Calculated properties

Q: What does SevenNet-0 (machine-learned potential) give for a sheet of TiSSe (space group P3m1) (1L) (remark: doubtful: it includes the strain energy of another functional's geometry)?
A: The formation enthalpy is -1.22 eV atom⁻¹.

Q: What does MACE-MPA-0 (machine-learned potential) give for La5YTa2O14 (space group C2/m)?
A: The atomic volume is 15.0 Å³/atom.

Task: estimate the PET-OMat-S (machine-learned potential) result for Sr2Ca2SnGe (space group Pmn2_1).
Answer: formation enthalpy -0.64 eV atom⁻¹

Task: estimate the DFT (LDA) result for ZrTi4N5 (space group I4/mmm).
Answer: min. optical phonon freq. at Γ (imag. as negative) 140.9 cm^-1

Task: estimate the hybrid DFT (HSE06) result for SnSi5 (11-20) (space group P3m1) (H-capped slab of thickness 4.0 Å).
Answer: theoretical E_g^dir 2.803 eV

Task: estimate the DFT-PBEsol result for rutile MoO2 (001) (space group P4_2/mnm) (4.0 Å slab).
Answer: surface energy σ 1.77 J/m^2

Task: estimate the PW91 result for AuFeTe2 (10-10) (space group P-3m1) (14.3 Å slab) (remark: doubtful).
Answer: N(E) within ~0.2 eV of E_F 1.021 states/eV per atom

Task: estimate the DFT-PBEsol result for a neutral O vacancy (site 1 of 3) in BaLaAlO4 (space group I4mm) (35-atom cell).
Answer: maximum displacement of a host atom from its unrelaxed position 0.062 angstrom

Q: What does SCAN give for vacancy-ordered double perovskite Rb2PdCl6 (111) (space group Fm-3m) (5.7 Å slab)?
A: The VBM depth below vacuum is 7.07 eV.

Q: What does WC give for a neutral Ga vacancy (site 1 of 2) in Ga2Al3P4As (space group Cm) (30-atom cell, from the pure elements) (remark: doubtful: it includes the strain energy of another functional's geometry)?
A: The energy of formation is 4.53 eV.

Task: estimate the DFT-PBE result for RuRhGa2 (space group Fm-3m).
Answer: theoretical VBM–CBM gap 0.00 eV

Q: What does DFT-PBEsol give for a (101) film of NiFe (~10 Å thick)?
A: The net magnetization is 1.64 μB/atom.

Q: What does PBEsol+D3(BJ)-ATM give for a sheet of TlGaTeS (space group R3m) (2L)?
A: The density of states at the Fermi energy is 0.263 states/eV per atom.

Q: What does DFT-PBEsol give for a neutral Ga vacancy (next to 1 Ga, 2 Se and 1 Te) in a sheet of Ga6TeSe5 (36-atom cell)?
A: The M_tot per cell is 1 μB and the largest on-site spin moment is 0.126 μB.

Q: What does DFT-PBE give for orthorhombic NiGe (100) (5.4 Å slab)?
A: The work function Φ is 4.45 eV.

Q: What does DFT-PBEsol give for a (110) film of HfRu (about 11 Å thick, with niobium in place of the outermost hafnium)?
A: The mean distance to the closest neighbouring atom is 2.688 angstrom, the vertical height h between the lowest and highest atoms is 8.998 angstrom and the nearest-neighbour separation between a substitutional atom and the host film is 2.713 angstrom.